reaction Al(CH3CH(CH2)CH3)3* → Al(CH3CH(CH2)CH3)2* + CH3CH(CH2)CH3* on Al-terminated θ-CuAl2(001) precovered with 15.9 Al per nm², 1.83 nm² cell by rev-vdW-DF2 (remark: this method missed its lab check on clean surfaces' barriers; the surface itself rearranges; no saddle was found on the path) => top of the proposed energy profile, with the gas-phase reactant as the zero of energy -1.36 eV
the reaction O3* → O2* + O* on Ru(10-11) by RPBE//rev-vdW-DF2 (remark: it probably has a faster way to split; no saddle, as the path falls straight to the products; a reactant or product has no intact minimum) => top of the proposed energy profile, with the gas-phase reactant as the zero of energy -3.21 eV
bond scission of adsorbed SiH2Cl2 that gives SiHCl2* and H* on iridium (111) by RPBE//rev-vdW-DF2 (remark: it probably has a faster way to split; no saddle, as the path falls straight to the products; a reactant or product has no intact minimum) => top of the proposed energy profile, with the gas-phase reactant as the zero of energy -0.14 eV
surface reaction Al(CH3)2I* → Al(CH3)2* + I* on the Al-terminated γ-TiAl(110) surface by r2SCAN+rVV10//rev-vdW-DF2 (remark: the same calculation in rev-vdW-DF2 missed its lab check; no saddle, as the path falls straight to the products; the slab's lower magnetic state isn't used; a reactant or product has no intact minimum; further bonds break past the saddle) => top of the proposed energy profile, with the gas-phase reactant as the zero of energy -1.52 eV